## N on 1L 1T-PtS<sub>2</sub> (one adsorbed atom)
r²SCAN+rVV10 results
nearest-neighbor S distance at the saddle point of the minimum-barrier hop: 1.62 angstrom
adatom height at the transition state of the easiest hop, relative to the clean surface's outermost atom: 1.14 angstrom
Bader charge at the transition state for the most favourable hop: -0.92 e
adatom local spin magnetic moment, magnitude, by Hirshfeld analysis at the saddle of the minimum-barrier hop: 0.26 Bohr magnetons

## Au on 1L 1T-SnS<sub>2</sub> (one adsorbed atom)
r²SCAN+rVV10 results
remark: may depend on the cell and k-mesh
distance to the closest S atom at the energetically most favorable site: 2.28 angstrom
elevation above the unadsorbed surface's outermost atom at the energetically lowest site: 0.52 angstrom
net atomic charge from Bader analysis at the most stable site: 0.08 e
adatom local spin magnetic moment, magnitude, by Hirshfeld analysis at the energetically most favorable site: 0.00 Bohr magnetons